formula, space group, theory, remark, net magnetization [μ_B/atom]
monoclinic Li2PtS2, C2/m, r2SCAN+D4, -, 0.0
MnIrP, F-43m, DFT-r2SCAN, -, 1.0
tetragonal LiFe6PdN2, P4/mmm, DFT-r2SCAN, -, 1.7
rhombohedral Ba2SiO3S, R-3m, DFT-PBE, -, 0.0
trigonal LaMgAlSi2, P3m1, DFT-r2SCAN, -, 0.0
hexagonal CeIr6B5, P-6, DFT-r2SCAN, -, 0.1
EuPt2In, Cmcm, DFT-PBE, -, 0.0
RbTl4F5, I4/m, PBE0, -, 0.0
rhombohedral Tm6AuSiN2, R32, DFT-r2SCAN, 4f moments left out, 0.0
orthorhombic TlF3, Pnma, DFT-r2SCAN, -, 0.0
monoclinic Sr2FeGeO5, Cc, r2SCAN+U, -, 0.0
monoclinic LiNiO2, C2, DFT-r2SCAN, the magnetic order is undecided, 0.0
PbFCl-type BaBrF, -, DFT-PBE, -, 0.0
tetragonal TlCuSe, P4/nmm, HSEsol, -, 0.0
tetragonal LiV4O4F, I4/mmm, DFT-r2SCAN, -, 0.0
trigonal Mg2TaN3, P31, DFT-r2SCAN, -, 0.0